At the PET-MAD-S 1.6+D3(BJ) (machine-learned potential) level, Ca2CdS2Se2Zn (space group Pmm2) (1 + 1 superlattice) shows a highest zone-centre vibration of the computed cell of 291.7 cm⁻¹. According to PET-MAD-S 1.6 (machine-learned potential), Cu2HgS2SbSe2 (space group Fmm2) (1 + 1 superlattice) has a highest zone-centre vibration of the computed cell of 282.7 cm⁻¹. According to GGA-PBEsol, Br2Cl2MnRb2 (space group I4/mmm) (1 + 1 superlattice) (remark: not the ground state) has a highest zone-centre vibration of the computed cell of 214.4 cm⁻¹, a Poisson's ratio (Hill average) of 0.311, a longitudinal speed of sound in a polycrystal of 3.045 km/s, a transverse speed of sound in a polycrystal of 1.593 km/s and an elastic Debye temperature of 170.6 K. At the GGA-PBEsol level, Na2SSeSr (space group P3m1) (1 + 1 superlattice) shows a highest zone-centre vibration of the computed cell of 214.8 cm⁻¹. According to GGA-PBEsol, SbSeTe (space group C2/m) has a highest zone-centre vibration of the computed cell of 207.6 cm⁻¹. According to PET-OMat-S (machine-learned potential), O8Si2TiW (space group Imm2) (1 + 1 superlattice) has a highest zone-centre vibration of the computed cell of 878.6 cm⁻¹. According to SevenNet-l3i5 (machine-learned potential), C2CrHf (space group I4_1/amd) has a highest zone-centre vibration of the computed cell of 658.0 cm⁻¹. At the PET-OMat-S (machine-learned potential) level, HgSeTe2Zn2 (space group C222) shows a highest zone-centre vibration of the computed cell of 179.9 cm⁻¹.